tetragonal Ti2VSi2 (P4/mbm), uniaxial strain ε = -0.5% along [110]; DFT (r2SCAN); lowest zone-center optical phonon frequency (negative if imaginary): 148.6 1/cm
orthorhombic BaCu2InS4 (I222); DFT-PBEsol; lowest zone-center optical phonon frequency (negative if imaginary): 62.55 1/cm
cubic Rh3Sn (Pm-3m); rev-vdW-DF2; lowest zone-center optical phonon frequency (negative if imaginary): 121.2 1/cm
tetragonal Ti2MoSb (P4/mmm); MACE-MPA-0 (machine-learned potential); lowest zone-center optical phonon frequency (negative if imaginary): 97.68 1/cm